First-principles data

Al substituting for Ni at the (110) twin boundary in MnP-type NiSi, 1.47 solute atoms per nm² by DFT (PBEsol) (remark: not checked against measurements) => minimum E<sub>seg</sub> with respect to an equivalent bulk NiSi site (negative if bound) -0.64 eV